First-principles data

We ran DFT-r2SCAN on CuAmOTe (P4/nmm, #129) and found that its average Bader charge of Cu is 0.24 e, its average Bader charge of Am is 1.86 e, its average Bader charge of O is -1.31 e and its average Bader charge of Te is -0.78 e.

We ran r2SCAN+rVV10 on Sn₄Bi₂Sb (R3̄m, #166) and found that its average Bader charge of Sn is 0.23 e, its average Bader charge of Bi is -0.23 e and its average Bader charge of Sb is -0.45 e.

We ran DFT-r2SCAN on Rh₃PdSi₂ (Pmc2₁, #26) and found that its average Bader charge of Rh is -0.61 e, its average Bader charge of Pd is -0.23 e and its average Bader charge of Si is 1.03 e.

We ran r2SCAN+rVV10 on Ba3PI2 (C2/m) and found that its average Bader charge of Ba is 1.27 e, its average Bader charge of P is -2.00 e and its average Bader charge of I is -0.91 e.

We ran r2SCAN+rVV10 on Na₂SrGeI₆ (R3, #146) and found that its average Bader charge of Na is 0.86 e, its average Bader charge of Sr is 1.54 e, its average Bader charge of Ge is 0.81 e and its average Bader charge of I is -0.68 e.

When Sc₂CoAu (P4/mmm, #123) is calculated with DFT-r2SCAN, the average Bader charge of Sc is 1.53 e, the average Bader charge of Co is -1.49 e and the average Bader charge of Au is -1.56 e.

We ran DFT-r2SCAN on Y7Au2Te2 (Imm2) and found that its average Bader charge of Y is 1.34 e, its average Bader charge of Au is -2.94 e and its average Bader charge of Te is -1.74 e.

We ran DFT-r2SCAN on orthorhombic AgInS₂ and found that its average Bader charge of Ag is 0.44 e, its average Bader charge of In is 1.35 e and its average Bader charge of S is -0.89 e.

When Co₇Al₃ (C2/m, #12) is calculated with DFT-r2SCAN, the average Bader charge of Co is -0.82 e and the average Bader charge of Al is 1.92 e.

When ordered Hf₀.₇₅Ti₀.₂₅As (P3m1, #156) is calculated with DFT-r2SCAN, the average Bader charge of Hf is 1.69 e, the average Bader charge of Ti is 1.44 e and the average Bader charge of As is -1.63 e.

When Na₄P₄O₈N₄H₄·2H₂O (C2/c, #15) is calculated with DFT-r2SCAN, the average Bader charge of Na is 0.90 e, the average Bader charge of P is 3.77 e, the average Bader charge of O is -1.52 e, the average Bader charge of N is -1.98 e and the average Bader charge of H is 0.55 e.

We ran DFT-r2SCAN on BaMg2Ag4Al (R-3m) and found that its average Bader charge of Ba is 1.22 e, its average Bader charge of Mg is 1.45 e, its average Bader charge of Ag is -1.26 e and its average Bader charge of Al is 0.94 e.

We ran DFT-r2SCAN on TmNi₁₀Si₂ (P4/nmm, #129) and found that its average Bader charge of Tm is 1.69 e, its average Bader charge of Ni is -0.25 e and its average Bader charge of Si is 0.39 e.

When NaBiCd₂O₄ (I4̄m2, #119) is calculated with DFT-r2SCAN, the average Bader charge of Na is 0.86 e, the average Bader charge of Bi is 1.84 e, the average Bader charge of Cd is 1.23 e and the average Bader charge of O is -1.29 e.

When Sr2ZnTaO6 (C2/m) is calculated with DFT-r2SCAN, the average Bader charge of Sr is 1.64 e, the average Bader charge of Zn is 1.49 e, the average Bader charge of Ta is 2.93 e and the average Bader charge of O is -1.28 e.

When Ni₂PtBi₆ (P3̄1m, #162) is calculated with r2SCAN+rVV10, the average Bader charge of Ni is -0.31 e, the average Bader charge of Pt is -0.83 e and the average Bader charge of Bi is 0.24 e.

We ran DFT-r2SCAN on Ca₃AgAu₄ (P4/mmm, #123) and found that its average Bader charge of Ca is 1.40 e, its average Bader charge of Ag is 0.01 e and its average Bader charge of Au is -1.05 e.

When CuTe₂ (Pnnm, #58) is calculated with r2SCAN+rVV10, the average Bader charge of Cu is 0.28 e and the average Bader charge of Te is -0.14 e.

When Nb₁₅W (Cmmm, #65) is calculated with DFT-r2SCAN, the average Bader charge of Nb is 0.07 e and the average Bader charge of W is -1.04 e.

When AgGa₄Bi (C2/m, #12) is calculated with DFT-r2SCAN, the average Bader charge of Ag is -0.24 e, the average Bader charge of Ga is 0.07 e and the average Bader charge of Bi is -0.02 e.

When Au4SnSb (P1) is calculated with DFT-r2SCAN, the average Bader charge of Au is -0.37 e, the average Bader charge of Sn is 0.87 e and the average Bader charge of Sb is 0.59 e.

We ran r2SCAN+rVV10 on K6Ti2OS6 (P21/c) and found that its average Bader charge of K is 0.82 e, its average Bader charge of Ti is 1.89 e, its average Bader charge of O is -1.24 e and its average Bader charge of S is -1.25 e.

We ran r2SCAN+rVV10 on FrLiMgTe2 (I-4m2) and found that its average Bader charge of Fr is 0.78 e, its average Bader charge of Li is 0.87 e, its average Bader charge of Mg is 1.60 e and its average Bader charge of Te is -1.63 e.

We ran r2SCAN+rVV10 on Hg₂GeSe₄ (I4̄, #82) and found that its average Bader charge of Hg is 0.41 e, its average Bader charge of Ge is 1.00 e and its average Bader charge of Se is -0.45 e.

When Pd8Cu2Ga (C2/m) is calculated with DFT-r2SCAN, the average Bader charge of Pd is -0.16 e, the average Bader charge of Cu is 0.26 e and the average Bader charge of Ga is 0.72 e.

We ran DFT-r2SCAN on ScFeGa₂ (Pnma, #62) and found that its average Bader charge of Sc is 1.51 e, its average Bader charge of Fe is -0.17 e and its average Bader charge of Ga is -0.67 e.

We ran DFT-r2SCAN on Hf₃MnAl₃Si₂ (P6̄2m, #189) and found that its average Bader charge of Hf is 1.36 e, its average Bader charge of Mn is -3.01 e, its average Bader charge of Al is 1.31 e and its average Bader charge of Si is -2.49 e.

When Y₅Rh₄Ge₁₀ (P4/mbm, #127) is calculated with DFT-r2SCAN, the average Bader charge of Y is 1.71 e, the average Bader charge of Rh is -1.02 e and the average Bader charge of Ge is -0.44 e.

When vacancy-ordered double perovskite Rb₂TeI₆ (P4/mnc, #128) is calculated with r2SCAN+rVV10, the average Bader charge of Rb is 0.85 e, the average Bader charge of Te is 0.90 e and the average Bader charge of I is -0.43 e.

We ran DFT-r2SCAN on LiPt₂CdH (P4/mmm, #123) and found that its average Bader charge of Li is 0.87 e, its average Bader charge of Pt is -0.62 e, its average Bader charge of Cd is 0.46 e and its average Bader charge of H is -0.09 e.

When AcBiCr₂O₆ (R3, #146) is calculated with r2SCAN+U, the average Bader charge of Bi is 1.91 e, the average Bader charge of Cr is 1.86 e, the average Bader charge of Ac is 2.29 e and the average Bader charge of O is -1.32 e.

When Sc₂Au₈Zn (Immm, #71) is calculated with DFT-r2SCAN, the average Bader charge of Sc is 1.73 e, the average Bader charge of Au is -0.52 e and the average Bader charge of Zn is 0.66 e.